Relaxed structures from a DFT study of interstitial H near the interface of HfO2 on GaN(0001)

They can include metastable forms and reference structures, such as a clean host or a free molecule. Learned potentials proposed many of the starting structures, and made any amorphous part.

A periodic cell (Ga150H9Hf72N150O146, net moment 1 μB), relaxed in HSE06:
527
Lattice="11.037 11.47 0 -11.92 11.47 0 0.3635 -0.1144 23.3649" pbc="T T T"
N -2.527 2.604 0.095
N 2.567 3.972 0.135
N -6.595 6.387 0.135
N 4.893 6.38 0.123
N -1.225 7.868 0.104
N -10.488 10.251 0.111
N 0.997 10.25 0.113
N -5.2 11.887 0.092
N 6.28 11.888 0.078
N -2.969 14.067 0.097
N -6.147 14.851 0.094
N 5.332 14.854 0.084
N 2.124 15.444 0.12
N -1.673 19.336 0.091
N 0.576 1.596 0.193
N -0.501 4.72 0.162
N 1.842 7.023 0.152
N -4.483 8.629 0.21
N 7 8.63 0.204
N -7.318 9.341 0.22
N 4.168 9.342 0.217
N 0.133 13.056 0.191
N -0.943 16.187 0.157
N 1.391 18.49 0.152
N -3.47 5.635 0.276
N -2.147 10.922 0.333
N 9.332 10.925 0.325
N -3.912 17.101 0.272
N -8.254 12.448 0.371
N 3.229 12.446 0.369
Ga 4.368 4.57 0.734
Ga 0.56 8.424 0.705
Ga -2.661 9.072 0.724
Ga 3.927 16.04 0.726
Ga 0.108 19.895 0.699
Ga -3.102 20.545 0.72
Ga -0.745 2.913 0.831
Ga 1.262 5.263 0.81
Ga -1.643 6.105 0.831
Ga -5.641 10.071 0.845
Ga 5.84 10.071 0.841
Ga -8.683 10.595 0.767
Ga 2.802 10.592 0.767
Ga -3.434 12.31 0.794
Ga 8.044 12.315 0.785
Ga -1.185 14.376 0.828
Ga -4.375 15.254 0.787
Ga 7.103 15.258 0.783
Ga 0.817 16.726 0.807
Ga -2.087 17.574 0.826
Ga 3.559 7.608 0.894
Ga -6.529 13.096 0.875
Ga 4.954 13.097 0.866
Ga -9.671 13.669 0.915
Ga 1.808 13.667 0.903
Ga -5.288 18.326 0.948
Ga 3.106 19.078 0.903
Ga -4.847 6.856 0.951
Ga -11.813 11.39 0.986
Ga -0.333 11.382 0.989
N 4.445 4.575 2.73
N 0.517 8.392 2.71
N -2.594 9.133 2.726
N 4.002 16.046 2.723
N 0.071 19.863 2.705
N -3.036 20.605 2.721
N -0.796 3.004 2.798
N -3.901 3.817 2.755
N 1.36 5.319 2.773
N -1.698 6.102 2.785
N 3.582 7.621 2.822
N -5.652 9.974 2.799
N 5.83 9.975 2.796
N -8.748 10.667 2.76
N 2.734 10.664 2.761
N -3.449 12.229 2.757
N 8.03 12.233 2.752
N -6.539 13.01 2.807
N 4.943 13.011 2.8
N -9.648 13.727 2.846
N 1.83 13.726 2.835
N -1.24 14.47 2.795
N -4.344 15.283 2.759
N 0.916 16.786 2.767
N -2.142 17.57 2.78
N 3.135 19.092 2.826
N -4.812 6.856 2.853
N -0.37 11.412 2.885
N -5.253 18.325 2.851
N -0.813 22.886 2.882
Ga -2.574 2.537 3.407
Ga 2.698 4.061 3.413
Ga -0.39 4.803 3.418
Ga -3.455 5.589 3.43
Ga 4.891 6.335 3.433
Ga 1.802 7.106 3.404
Ga -1.249 7.895 3.384
Ga -4.345 8.665 3.412
Ga 7.133 8.665 3.411
Ga -7.42 9.419 3.406
Ga 4.063 9.417 3.406
Ga -10.496 10.139 3.424
Ga 0.987 10.136 3.427
Ga -2.165 10.909 3.412
Ga 9.312 10.911 3.407
Ga -5.206 11.741 3.428
Ga 6.274 11.742 3.426
Ga -8.308 12.447 3.412
Ga 3.173 12.447 3.403
Ga -3.016 14.003 3.411
Ga -6.122 14.805 3.399
Ga 5.358 14.807 3.39
Ga 2.256 15.529 3.403
Ga -0.835 16.27 3.412
Ga -3.899 17.057 3.429
Ga 4.447 17.805 3.429
Ga 1.353 18.575 3.399
Ga -1.695 19.364 3.38
Ga 0.507 1.747 3.469
Ga 0.066 13.214 3.463
N 5.37 14.785 5.345
N 0.503 1.761 5.408
N -2.572 2.532 5.37
N 2.711 4.066 5.372
N -0.379 4.821 5.383
N -3.459 5.597 5.38
N 4.916 6.353 5.378
N 1.822 7.113 5.369
N -1.253 7.888 5.357
N -4.341 8.65 5.369
N 7.136 8.648 5.37
N -7.427 9.406 5.363
N 4.056 9.404 5.366
N 0.962 10.156 5.382
N -2.147 10.924 5.367
N 9.332 10.926 5.361
N -5.213 11.707 5.37
N 6.268 11.709 5.371
N -8.313 12.458 5.361
N 3.166 12.458 5.354
N 0.062 13.228 5.401
N -3.016 13.995 5.374
N -6.111 14.779 5.354
N 2.268 15.535 5.361
N -0.826 16.287 5.374
N -3.904 17.062 5.38
N 4.474 17.827 5.374
N 1.374 18.582 5.362
N -1.7 19.355 5.351
N 0.517 21.629 5.379
Ga 2.282 2.269 5.985
Ga -0.813 3.045 6.032
Ga -3.897 3.809 5.991
Ga 4.481 4.574 5.997
Ga 1.385 5.336 6.016
Ga -1.692 6.109 6.011
Ga -4.795 6.872 6.005
Ga 6.682 6.868 6.008
Ga 3.59 7.628 6.005
Ga 0.504 8.38 6.024
Ga -2.579 9.148 6.022
Ga 8.896 9.151 6.017
Ga -5.665 9.92 6.001
Ga 5.816 9.92 6.006
Ga -8.752 10.675 5.997
Ga 2.731 10.673 5.995
Ga -0.377 11.433 5.995
Ga 11.099 11.436 5.996
Ga -3.452 12.204 6.01
Ga 8.032 12.213 6.002
Ga -6.543 12.98 5.969
Ga 4.935 12.987 5.956
Ga 1.84 13.738 5.975
Ga -1.255 14.51 6.026
Ga -4.341 15.274 5.995
Ga 4.037 16.046 5.984
Ga 0.938 16.802 6.002
Ga -2.137 17.575 6.007
Ga 3.143 19.1 5.994
Ga 0.056 19.852 6.012
N 2.286 2.27 7.931
N 4.495 4.574 7.94
N -8.757 10.678 7.945
N 2.728 10.676 7.943
N -0.375 11.451 7.948
N -6.533 12.961 7.907
N 4.944 12.979 7.892
N 1.843 13.741 7.92
N -4.329 15.267 7.946
N 7.153 15.278 7.943
N 4.049 16.051 7.925
N -0.799 3.054 8.006
N 1.391 5.342 7.986
N -1.696 6.11 7.974
N -4.798 6.878 7.965
N 6.68 6.87 7.969
N 3.594 7.626 7.968
N 0.502 8.381 7.985
N -2.578 9.154 7.981
N 8.898 9.159 7.976
N -5.671 9.91 7.951
N 5.814 9.915 7.964
N 11.099 11.455 7.95
N -3.448 12.188 7.962
N 8.043 12.207 7.952
N -1.242 14.515 7.996
N 0.941 16.804 7.969
N -2.141 17.573 7.97
N 3.139 19.1 7.956
N 0.049 19.855 7.97
Ga 2.735 4.049 8.549
Ga 6.263 11.714 8.549
Ga -8.295 12.471 8.541
Ga 3.184 12.475 8.523
Ga -6.109 14.74 8.526
Ga 5.371 14.758 8.518
Ga 2.291 15.521 8.534
Ga 0.537 1.752 8.591
Ga -0.377 4.856 8.634
Ga -3.469 5.604 8.581
Ga 4.914 6.355 8.616
Ga 1.842 7.127 8.63
Ga -1.27 7.885 8.648
Ga 7.139 8.647 8.63
Ga -4.346 8.662 8.632
Ga -7.431 9.41 8.593
Ga 4.047 9.405 8.601
Ga 0.951 10.183 8.563
Ga -2.117 10.926 8.633
Ga 9.355 10.932 8.633
Ga -5.226 11.686 8.582
Ga 0.097 13.22 8.587
Ga -3.019 13.969 8.568
Ga 8.46 13.985 8.579
Ga -0.823 16.314 8.626
Ga -3.914 17.064 8.585
Ga 4.468 17.833 8.587
Ga 1.381 18.592 8.597
Ga -1.719 19.353 8.635
Ga 0.504 21.653 8.559
N 3.205 12.487 10.445
N -6.098 14.709 10.447
N 5.38 14.751 10.438
N 2.767 4.034 10.485
N -3.492 5.604 10.532
N -7.448 9.415 10.55
N 0.951 10.2 10.498
N -5.217 11.668 10.528
N 6.278 11.726 10.482
N -8.273 12.478 10.468
N -3.012 13.941 10.533
N 2.325 15.513 10.471
N -3.936 17.05 10.533
N 0.496 21.667 10.493
N 0.567 1.765 10.567
N -0.369 4.87 10.639
N 4.891 6.343 10.584
N 1.842 7.129 10.616
N -1.27 7.887 10.608
N -4.355 8.678 10.586
N 7.136 8.65 10.596
N 4.045 9.42 10.574
N -2.09 10.933 10.598
N 9.373 10.941 10.6
N 0.131 13.233 10.562
N 8.462 13.973 10.554
N -0.813 16.32 10.634
N 4.44 17.838 10.552
N 1.358 18.586 10.579
N -1.725 19.35 10.591
Ga -4.359 15.238 11.017
Ga 7.109 15.272 11.041
Ga 2.37 2.267 11.126
Ga -0.791 3.044 11.062
Ga 4.537 4.51 11.118
Ga 1.474 5.288 11.126
Ga -4.812 6.899 11.148
Ga 0.496 8.448 11.124
Ga 5.821 9.97 11.137
Ga -8.771 10.717 11.082
Ga 2.718 10.733 11.077
Ga 4.954 12.99 11.136
Ga 1.933 13.745 11.115
Ga -1.241 14.493 11.062
Ga 4.086 16.011 11.1
Ga 1.023 16.749 11.116
Ga 0.031 19.917 11.109
Ga 6.665 6.868 11.206
Ga -0.33 11.447 11.245
Ga 11.138 11.447 11.241
Ga -3.472 12.134 11.151
Ga 8.01 12.163 11.169
Ga -6.518 12.956 11.172
Ga 3.119 19.126 11.189
Ga -1.77 6.131 11.301
Ga 3.621 7.658 11.291
Ga -2.589 9.16 11.336
Ga 8.896 9.158 11.338
Ga -5.704 9.935 11.261
Ga -2.21 17.587 11.277
O -0.86 2.828 12.92
O 1.977 5.214 12.95
H 8.878 9.245 12.893
H -2.621 9.253 12.893
O -8.987 11.013 12.866
O 2.533 11.031 12.865
O 4.821 12.963 12.934
O -1.322 14.255 12.918
O -4.411 15.027 12.871
O 7.072 15.187 12.914
O -7.135 15.573 12.93
O 4.334 15.75 12.931
O 1.574 16.731 12.939
O 2.488 2.376 13.029
O 6.435 6.649 13.041
O -5.094 6.895 12.991
O 0.671 8.63 12.995
O 5.817 10.489 12.982
O -6.549 12.693 12.973
O 2.028 13.89 13.011
O 0.179 20.086 12.984
O 0.321 0.065 13.113
O -2.21 6.257 13.077
O -5.837 9.905 13.121
O -0.094 11.543 13.119
O -3.608 12.055 13.081
O 7.918 12.153 13.102
O -2.62 17.712 13.053
O 2.924 19.318 13.075
O 3.386 7.67 13.194
H 5.356 9.641 13.234
Hf 1.504 7.012 13.916
Hf -3.088 13.885 13.899
Hf 8.399 13.999 13.874
Hf 1.047 18.496 13.89
Hf 0.677 1.894 13.986
Hf 0.259 13.39 13.975
Hf -5.072 5.104 14.091
Hf -5.472 16.34 14.104
Hf -6.372 8.027 14.184
Hf -8.003 12.262 14.178
Hf 3.492 12.321 14.16
Hf 3.265 4.257 14.288
Hf -10.257 10.178 14.332
Hf 1.247 10.192 14.338
Hf 2.871 15.807 14.316
Hf 5.154 7.692 14.356
Hf -4.618 11.061 14.602
O 4.239 17.504 14.637
O 4.669 5.761 14.67
O -0.069 5.941 14.71
Hf 6.964 11.197 14.692
O -0.526 17.451 14.705
O 6.676 9.065 14.903
Hf -2.065 6.188 15.019
O -4.704 9.003 14.998
O -3.12 15.572 15.019
Hf -2.553 17.643 14.989
O -2.511 4.107 15.07
O -10.06 12.237 15.15
O 1.464 12.277 15.137
O 1.464 3.358 15.229
O -8.398 10.424 15.165
O 3.108 10.429 15.15
O 1.014 14.867 15.206
O -1.016 1.811 15.351
O 2.384 5.876 15.431
O -1.481 13.319 15.354
O 3.513 14.022 15.45
O 1.941 17.36 15.416
O 1.401 8.266 15.496
O 5.136 11.894 15.543
O -4.182 13.147 15.51
O 7.344 13.195 15.528
O -7.959 13.965 15.457
O -4.588 17.801 15.548
O 0.988 19.731 15.474
O -4.064 6.301 15.57
O -6.356 11.818 15.565
O -0.143 10.18 15.797
O 5.588 15.552 15.782
O -0.616 21.599 15.782
O -2.957 10.715 15.867
O 8.559 10.684 15.881
O -5.858 15.489 15.876
O -7.213 8.355 16.125
O -1.806 7.939 16.229
O 4.234 8.302 16.181
O -2.287 19.39 16.204
Hf 0.669 4.913 16.335
Hf 0.224 16.401 16.324
Hf 7.757 8.813 16.594
Hf -3.667 8.844 16.67
Hf -1.23 11.636 16.676
Hf 10.307 11.637 16.683
Hf -5.899 13.632 16.748
Hf 5.55 13.7 16.722
Hf 4.198 10.358 16.829
O -1.994 16.694 16.812
Hf -2.134 3.108 16.902
O -1.523 5.25 16.875
Hf -7.3 10.352 16.869
Hf -2.588 14.588 16.887
Hf -9.392 13.669 17.049
Hf 2.081 13.668 17.034
Hf 2.522 18.563 17.001
Hf 2.921 7.048 17.065
O 6.231 10.165 17.116
Hf -0.012 8.579 17.166
O -5.264 10.133 17.174
Hf -0.48 20.023 17.153
O 4.194 17.307 17.322
O 2.413 4.334 17.377
Hf -4.813 5.45 17.424
O 4.633 5.827 17.361
O 1.964 15.802 17.364
Hf -5.265 16.891 17.442
O 0.7 6.561 17.518
O 0.38 12.701 17.525
O 0.246 18.04 17.504
O 0.853 1.187 17.569
O -0.133 3.565 17.601
O -4.372 14.85 17.643
O 7.083 14.905 17.598
O -8.375 11.956 17.718
O 3.109 11.961 17.691
O -0.593 15.113 17.656
O -4.578 7.483 17.912
O 6.881 7.479 17.887
O 2.014 8.84 17.905
O 1.595 20.33 17.863
O -2.127 12.907 18.028
O 9.353 12.877 18.028
O -7.521 14.245 18.125
O 3.969 14.273 18.102
O -0.865 10.2 18.176
O -1.275 21.644 18.181
O -5.803 12.357 18.393
O 5.673 12.372 18.354
O 8.193 9.538 18.629
O -3.285 9.55 18.681
Hf 3.814 4.671 18.831
O -3.089 5.779 18.836
O 4.411 9.828 18.83
Hf 3.365 16.179 18.808
Hf -1.569 17.044 18.844
O -3.534 17.235 18.804
Hf -1.122 5.617 18.86
O -7.079 9.828 18.869
O 3.038 6.66 19.124
O -1.054 7.641 19.126
O 2.609 18.164 19.072
O -1.526 19.079 19.104
Hf 0.038 2.255 19.207
Hf -5.106 10.528 19.19
Hf 6.38 10.539 19.152
Hf -0.406 13.725 19.198
O 5.407 16.288 19.246
O 1.669 14.195 19.334
O -6.065 16.259 19.262
O 2.085 2.774 19.358
Hf -7.593 12.55 19.649
Hf 3.888 12.569 19.617
O -1.407 3.72 19.651
Hf -3.575 7.568 19.733
Hf -8.648 8.888 19.715
Hf 2.851 8.911 19.731
O -1.871 15.167 19.672
Hf -4.008 19.045 19.685
Hf 9.644 10.45 19.928
Hf -1.833 10.455 19.953
O -0.086 0.542 20.304
O -0.518 12.017 20.304
O -5.048 8.881 20.447
O 6.441 8.892 20.42
O -9.136 10.689 20.364
O 2.348 10.706 20.356
O -3.56 11.607 20.437
O 7.913 11.603 20.409
O 5.275 11.492 20.733
O -6.382 13.932 20.722
O 5.101 13.937 20.698
O -6.205 11.487 20.769
O 0.919 16.568 20.788
O 1.328 5.109 20.857
O 1.357 7.886 20.869
O 0.902 19.333 20.857
O 3.889 4.67 20.975
O -2.439 8.726 21.007
O 3.46 16.151 20.961
O -2.887 20.197 20.98
O -1.438 5.896 21.076
O -7.489 7.903 21.131
O 4.006 7.919 21.134
O -1.865 17.348 21.059
O -4.605 6.431 21.193
O -0.315 9.851 21.241
Hf -5.77 15.843 21.177
Hf 5.712 15.844 21.15
O -5.037 17.908 21.168
O -0.759 21.31 21.223
O 0.161 2.818 21.306
Hf -0.635 7.814 21.303
O -8.984 12.931 21.321
O 2.511 12.933 21.328
O -0.258 14.299 21.3
O 7.487 14.847 21.274
O -3.998 14.853 21.293
Hf -1.092 19.275 21.287
Hf 2.645 6.42 21.44
Hf 1.686 14.792 21.445
Hf 2.104 3.324 21.472
Hf -4.824 12.781 21.501
Hf 6.653 12.775 21.481
Hf 2.196 17.886 21.451
Hf -10.487 11.389 21.607
Hf 0.999 11.402 21.613
Hf -1.492 3.919 21.685
Hf -1.932 15.379 21.691
Hf -5.714 8.001 22.08
Hf 5.791 8.004 22.056
H -3.656 17.223 22.648
H -3.213 5.759 22.652
H -1.68 10.809 22.689
H 9.797 10.811 22.681
H -7.95 12.443 22.721
H 3.533 12.437 22.717
